Computed values

crystal  symmetry  theory  result
monoclinic C14H14N6O  Cc  r²SCAN+rVV10  hole mass 17° off the c-axis 7.3 m0; hole effective mass at 17° from the normal to the bc plane 9.7 m0; b-axis hole mass mh,b 10 m0
monoclinic CH3ON5  Cc  r²SCAN+rVV10  hole mass 9° off the c-axis 7.5 m0; hole effective mass at 9° from the normal to the bc plane 9.5 m0; b-axis hole mass mh,b 13 m0